First-principles data

According to HISS+SOC, NaBiHf2O6 (space group Imm2) (+2% uniaxial strain along [001], other dimensions held) has a calculated bandgap energy of 4.59 eV.

According to DFT-PBEsol, AsIn<sub>4</sub>P<sub>2</sub>Sb (space group No. 156) (under biaxial strain of -3% in the (0001) plane, other dimensions fixed) has a calculated bandgap energy of 0.00 eV.